[HSE06] BeCdGe2As4 (I-4): V/N = 22 Å^3/atom